Q: What does DFT (PBEsol) give for a (100)-oriented surface of Ga5N2P3 in #44 (3.6 Å thin film)?
A: The calculated minimum vertical band gap is 2.389 eV.

Q: What does HSE06 hybrid DFT give for a (10-10)-oriented surface of ordered PbSnSe0.5Te1.5 in #166 (3.8 Å thin film) (remark: doubtful: the gap is so narrow that the bands may be crossed or inverted)?
A: The calculated minimum vertical band gap is 0.364 eV.

Task: estimate the DFT (PBEsol) result for a film, in (100) orientation, of BeTl2SiTe4 (approximately 8 Å thick, indexed in the ordered unit cell, with Se on the outermost Te sites).
Answer: calculated minimum vertical band gap 0.643 eV

Task: estimate the r2SCAN meta-GGA result for Mg2TaN3 in #15.
Answer: calculated minimum vertical band gap 2.739 eV

Q: What does HSE06+D3 give for an atomically thin sheet of MgSn2O3 in #59 (1 ML)?
A: The calculated minimum vertical band gap is 3.493 eV.

Q: What does DFT (PBEsol) give for a (010)-oriented surface of Cs2CaCd2S4 in #12 (8.4 Å thin film)?
A: The calculated minimum vertical band gap is 1.477 eV.

Task: estimate the rVV10 result for a sheet of BiAsSe3 in R3m (3 layers).
Answer: calculated minimum vertical band gap 0.363 eV

Task: estimate the HISS result for a (100)-oriented surface of ordered Cd0.5Hg0.5S0.5Se0.5 in #31 (4.2 Å thin film).
Answer: calculated minimum vertical band gap 2.995 eV

Task: estimate the DFT-LDA result for a (001)-oriented surface of Ti2GeO6 in #15 (10.1 Å thin film).
Answer: calculated minimum vertical band gap 2.743 eV

Task: estimate the PBEsol+D3(BJ) result for the (11-20) surface of NaLiBe2P2 in P-3m1 (5.5 Å film).
Answer: calculated minimum vertical band gap 1.664 eV

Task: estimate the HSE12s result for a (110)-oriented surface of Sr3In2As4 in #12 (12.1 Å thin film).
Answer: calculated minimum vertical band gap 1.406 eV

Q: What does HSE06+D3 give for TeAsI in #11?
A: The calculated minimum vertical band gap is 1.344 eV.